{"formula": "GaAlBi₂", "sg": "#160", "xc": "HSE06 hybrid DFT", "near-Fermi-level density of states (DOS, window half-width ≈ 0.4 eV) [states/eV per atom]": 0.050}
{"formula": "Hf₃Zr₃NiSb₂", "sg": "#157", "case": "neutral Sb vacancy, 27 atoms/cell", "xc": "HSE06 hybrid DFT", "near-Fermi-level density of states (DOS, window half-width ≈ 0.4 eV) [states/eV per atom]": 0.621}
{"formula": "TiSnS₃Se", "sg": "#44", "case": "Te-on-Se substitution, on 1 of 6 sublattice sites", "xc": "HLE17", "near-Fermi-level density of states (DOS, window half-width ≈ 0.4 eV) [states/eV per atom]": 0.187}
{"formula": "TiPd₂", "sg": "#139", "case": "Au-on-Pd substitution, on 1 of 18 sublattice sites", "xc": "MS2", "near-Fermi-level density of states (DOS, window half-width ≈ 0.4 eV) [states/eV per atom]": 0.601}
{"formula": "KPtF₆ (potassium hexafluoroplatinate(V))", "sg": "#166", "xc": "vdW-DF-C09", "near-Fermi-level density of states (DOS, window half-width ≈ 0.4 eV) [states/eV per atom]": 0.893}
{"formula": "TiMoC₂", "sg": "#160", "xc": "vdW-DF-C09", "near-Fermi-level density of states (DOS, window half-width ≈ 0.4 eV) [states/eV per atom]": 0.100}
{"formula": "CaAuGa₆", "sg": "#123", "case": "Li-on-Au substitution, on 1 of 4 sublattice sites", "xc": "r2SCAN meta-GGA", "near-Fermi-level density of states (DOS, window half-width ≈ 0.4 eV) [states/eV per atom]": 0.265}
{"formula": "Y₂VIr₃", "sg": "#166", "case": "neutral Y vacancy, 24 atoms/cell", "xc": "HSE06 hybrid DFT", "near-Fermi-level density of states (DOS, window half-width ≈ 0.4 eV) [states/eV per atom]": 0.473}
{"formula": "HfZrAl4", "sg": "F-43m", "case": "Sc substituting for Zr, 1 in 4", "xc": "DFT (PBEsol)", "near-Fermi-level density of states (DOS, window half-width ≈ 0.4 eV) [states/eV per atom]": 0.384}
{"formula": "Pt₂Zn₃Sn₂", "sg": "#194", "case": "neutral Pt vacancy (11-fold site), 42 atoms/cell", "xc": "r²SCAN+SOC", "near-Fermi-level density of states (DOS, window half-width ≈ 0.4 eV) [states/eV per atom]": 0.265}
{"formula": "CaRh₃O₄", "sg": "#223", "xc": "TM", "near-Fermi-level density of states (DOS, window half-width ≈ 0.4 eV) [states/eV per atom]": 0.885}
{"formula": "Zr₆CuSb₂", "sg": "#189", "case": "In-on-Sb substitution, with 25% indium", "xc": "DFT-LDA", "near-Fermi-level density of states (DOS, window half-width ≈ 0.4 eV) [states/eV per atom]": 1.030}
{"formula": "Zr2Fe3Si", "sg": "P63/mmc", "xc": "r2SCAN meta-GGA", "near-Fermi-level density of states (DOS, window half-width ≈ 0.4 eV) [states/eV per atom]": 0.440, "spin polarization near the Fermi level [%]": 8.25, "largest local magnetic moment (spin contribution) [μB]": 2.030}
{"formula": "Ag₅In₄", "sg": "#2", "case": "neutral In vacancy (next to 9 Ag and 3 In), 36 atoms/cell", "xc": "HSE06 hybrid DFT", "near-Fermi-level density of states (DOS, window half-width ≈ 0.4 eV) [states/eV per atom]": 0.290}
{"formula": "MoPtNi₄", "sg": "#216", "case": "Zn-on-Ni substitution, on 1 of 16 sublattice sites", "xc": "DFT-LDA", "near-Fermi-level density of states (DOS, window half-width ≈ 0.4 eV) [states/eV per atom]": 1.005}
{"formula": "Ni₁₁AsSi₄", "sg": "#123", "case": "middle impurity pair", "xc": "DFT (PBEsol)", "near-Fermi-level density of states (DOS, window half-width ≈ 0.4 eV) [states/eV per atom]": 0.657, "pair interaction energy (negative = attractive) [eV]": 0.200}
{"formula": "Ta₂CN", "sg": "#187", "case": "O-on-N substitution (site 2 of 2), with 25% oxygen", "xc": "r2SCAN meta-GGA", "near-Fermi-level density of states (DOS, window half-width ≈ 0.4 eV) [states/eV per atom]": 0.381}
{"formula": "CaIr₂Sn₂", "sg": "#67", "xc": "DFT (PBEsol)", "near-Fermi-level density of states (DOS, window half-width ≈ 0.4 eV) [states/eV per atom]": 0.470}
{"formula": "Ti₅Se₄", "sg": "#87", "case": "Cl-on-Se substitution, on 1 of 12 sublattice sites", "xc": "HSE06 hybrid DFT", "near-Fermi-level density of states (DOS, window half-width ≈ 0.4 eV) [states/eV per atom]": 0.508}
{"formula": "W₃MoRu₁₂", "sg": "#25", "case": "neutral W vacancy (site 3 of 3), 32 atoms/cell", "xc": "r2SCAN meta-GGA", "near-Fermi-level density of states (DOS, window half-width ≈ 0.4 eV) [states/eV per atom]": 0.958}
{"formula": "Cu3AsS4", "sg": "P-43m", "xc": "OFR2", "near-Fermi-level density of states (DOS, window half-width ≈ 0.4 eV) [states/eV per atom]": 0.399}
{"formula": "Au₃CuIn", "sg": "#14", "xc": "r2SCAN meta-GGA", "near-Fermi-level density of states (DOS, window half-width ≈ 0.4 eV) [states/eV per atom]": 0.268}
{"formula": "hexagonal tantalum diboride", "case": "W-on-Ta substitution, on 1 of 8 sublattice sites", "xc": "LAK", "near-Fermi-level density of states (DOS, window half-width ≈ 0.4 eV) [states/eV per atom]": 0.310}
{"formula": "ZnAl₅S₈", "sg": "#119", "case": "neutral S vacancy (next to 3 Al and 1 Zn), 28 atoms/cell", "xc": "BEEF-vdW", "near-Fermi-level density of states (DOS, window half-width ≈ 0.4 eV) [states/eV per atom]": 0.175}
{"formula": "Ta2W3C5", "sg": "Cm", "xc": "HSE06 hybrid DFT", "near-Fermi-level density of states (DOS, window half-width ≈ 0.4 eV) [states/eV per atom]": 0.401}
{"formula": "MoN (molybdenum mononitride)", "sg": "#194", "case": "Au-on-Mo substitution (site 2 of 2), on 1 of 16 sublattice sites", "xc": "r²SCAN+SOC", "near-Fermi-level density of states (DOS, window half-width ≈ 0.4 eV) [states/eV per atom]": 0.417}
{"formula": "cubic inverse perovskite Ba₃SnN", "case": "Ge-on-Sn substitution, on 1 of 8 sublattice sites", "xc": "r²SCAN+D3(BJ)", "near-Fermi-level density of states (DOS, window half-width ≈ 0.4 eV) [states/eV per atom]": 1.167}
{"formula": "Heusler HfPd₂Sn", "sg": "#225", "xc": "rev-vdW-DF2", "near-Fermi-level density of states (DOS, window half-width ≈ 0.4 eV) [states/eV per atom]": 0.415}
{"formula": "Cu₃Ru₃NbIr", "sg": "#156", "xc": "DFT (PBEsol)", "near-Fermi-level density of states (DOS, window half-width ≈ 0.4 eV) [states/eV per atom]": 0.760, "energy of mixing ΔE_mix (reference states: Cu₃Ru₃Ir₂ and Cu₃Ru₃Nb₂, both in space group P3̄m1) [meV per atom]": 16.18}
{"formula": "PdAu₃Al₄", "sg": "#9", "xc": "DFT (PBEsol)", "near-Fermi-level density of states (DOS, window half-width ≈ 0.4 eV) [states/eV per atom]": 0.202}
{"formula": "Ni₁₂CrGe₅", "sg": "#189", "case": "large pair separation", "xc": "DFT (PBEsol)", "near-Fermi-level density of states (DOS, window half-width ≈ 0.4 eV) [states/eV per atom]": 0.739, "spin polarization near the Fermi level [%]": 20.65, "total spin magnetic moment of the cell [μB]": 5.576, "largest local magnetic moment (spin contribution) [μB]": 2.294, "pair interaction energy (negative = attractive) [eV]": 0.121}
{"formula": "Cr₂InS₄", "sg": "#141", "case": "Co-on-Cr substitution, on 1 of 8 sublattice sites", "xc": "DFT (PBEsol)", "near-Fermi-level density of states (DOS, window half-width ≈ 0.4 eV) [states/eV per atom]": 0.471, "spin polarization near the Fermi level [%]": -6.91, "total spin magnetic moment of the cell [μB]": 21.48, "largest local magnetic moment (spin contribution) [μB]": 2.789}